Calculated properties

optB88-vdW//rev-vdW-DF2 predicts that c-[C(C(CH$_3$)$_2$)CH(O)CHC(CH$_2$)CHCH]* → c-[C(C(CH$_2$)(CH$_3$))CH(O)CHC(CH$_2$)CHCH]* + H* on Ru(0001) (remark: not checked against measurements) has a reaction energy (each species adsorbed separately) of -0.65 eV.